Simulation summary

Sr$_3$Ag$_2$ [R-3, rhombohedral]
functional: r2SCAN
R(450 nm): 59 %
R(550 nm): 62 %
R(633 nm): 69 %
R(650 nm): 69 %

SrAu3Zn [I4mm]
functional: r2SCAN
R(450 nm): 63 %
R(550 nm): 69 %
R(633 nm): 67 %
R(650 nm): 67 %

Y$_3$Ag$_4$Si$_4$ [Immm, orthorhombic]
functional: r2SCAN
R(450 nm): 48 %
R(550 nm): 47 %
R(633 nm): 48 %
R(650 nm): 49 %

La$_2$TaNbN$_5$ [Cmc2$_1$, orthorhombic]
functional: r2SCAN
R(450 nm): 32 %
R(550 nm): 28 %
R(633 nm): 23 %
R(650 nm): 22 %